DFT results

Calculations on the bimolecular gas-phase exchange InCl3 + AlH3 → InHCl2 + AlH2Cl with ωB97X-D3(BJ) yield a In-Cl distance (reacting bond in the first reactant) of 2.28 Å, a In-Cl Mayer bond order (reacting bond in the first reactant) of 1.06, a Hirshfeld charge on the In in the first reactant of 0.67 e, a Al-H distance (reacting bond in the second reactant) of 1.59 Å, a Al-H Mayer bond order (reacting bond in the second reactant) of 0.95 and a Hirshfeld charge on the Al in the second reactant of 0.49 e.
Calculations on gaseous InClI2⁺ (doublet, cation of: chlorodiiodoindium) with ωB97X-D3(BJ) yield a In-Cl distance of 2.229 Å, a In-I distance (center to ligand) of 2.636 Å, a smallest Cl-In-I angle of 141 degrees, a largest Cl-In-I angle of 142 degrees and a I-In-I angle of 77 degrees.
With ωB97X-D3(BJ), we obtain for gaseous InClI⁺ (singlet, cation of: chloroiodoindium) a In-Cl distance of 2.207 Å, a In-I distance of 2.494 Å and a Cl-In-I angle of 180 degrees.
With ωB97X-D3(BJ), we obtain for an intermediate of the gas-phase ligand exchange InCl3 + AlI3 → InCl2I + AlClI2 (singlet, with both the old and the new bonds) a In-Cl distance (bond that the reaction breaks) of 2.52 Å, a In-Cl Mayer bond order (bond that the reaction breaks) of 0.47, a Al-I distance (bond that the reaction breaks) of 2.63 Å, a Al-I Mayer bond order (bond that the reaction breaks) of 0.71, a In-I distance (bond that the reaction forms) of 2.72 Å and a In-I Mayer bond order (bond that the reaction forms) of 0.67.
Calculations on gaseous InCl2(NiPr2)⁻ (doublet, anion of: dichloro(diisopropylamido)indium) with ωB97X-D3(BJ) yield a In-Cl distance (center to ligand) of 2.461 Å, a In-N distance of 2.095 Å, a Cl-In-Cl angle of 108 degrees, a smallest Cl-In-N angle of 102 degrees and a largest Cl-In-N angle of 107 degrees.
With ωB97X-D3(BJ), we obtain for gaseous InCl3(PH3) (name: trichloro(phosphine)indium) a In-Cl distance (center to ligand) of 2.319 Å, a In-P distance of 2.645 Å, a Cl-In-Cl angle of 118 degrees and a Cl-In-P angle of 99 degrees.
Calculations on the insertion channel of the gas-phase SiF2 + InCl3 reaction leading to In(SiClF2)Cl2 with ωB97X-D3(BJ) yield a In-Cl distance (broken bond, in the product) of 3.74 Å, a In-Cl Mayer bond order (broken bond, in the product) of 0.05, a In-Si distance (new bond in the product) of 2.52 Å, a In-Si Mayer bond order (new bond in the product) of 0.90, a Si-Cl distance (new bond in the product) of 2.02 Å and a Si-Cl Mayer bond order (new bond in the product) of 1.22.
With ωB97X-D3(BJ), we obtain for gaseous InCl(OEt)⁻ (singlet, anion of: chloro(ethoxo)indium) a In-Cl distance of 2.578 Å, a In-O distance of 2.096 Å and a Cl-In-O angle of 96 degrees.
Calculations on gaseous InCl2(OtBu)⁺ (doublet, cation of: (tert-butoxo)dichloroindium) with ωB97X-D3(BJ) (remark: the ion is at best metastable) yield a In-Cl distance (center to ligand) of 2.237 Å, a In-O distance of 2.157 Å, a Cl-In-Cl angle of 148 degrees, a smallest Cl-In-O angle of 105 degrees and a largest Cl-In-O angle of 107 degrees.
With ωB97X-D3(BJ), we obtain for gaseous InCl3⁻ (doublet, anion of: indium trichloride) a In-Cl distance (center to ligand) of 2.428 Å and a Cl-In-Cl angle of 107 degrees.
Calculations on gaseous InCl2(NMe2)⁺ (doublet, cation of: dichloro(dimethylamido)indium) with ωB97X-D3(BJ) yield a In-Cl distance (center to ligand) of 2.245 Å, a In-N distance of 2.178 Å, a Cl-In-Cl angle of 144 degrees and a Cl-In-N angle of 108 degrees.
With ωB97X-D3(BJ), we obtain for gaseous InCl3(PMe3) (name: trichloro(trimethylphosphine)indium) a In-Cl distance (center to ligand) of 2.337 Å, a In-P distance of 2.535 Å, a Cl-In-Cl angle of 116 degrees, a smallest Cl-In-P angle of 101 degrees and a largest Cl-In-P angle of 102 degrees.
With ωB97X-D3(BJ), we obtain for gaseous InCl2(NH2) (name: amidodichloroindium) a In-Cl distance (center to ligand) of 2.299 Å, a In-N distance of 1.990 Å, a Cl-In-Cl angle of 117 degrees, a smallest Cl-In-N angle of 121 degrees and a largest Cl-In-N angle of 122 degrees.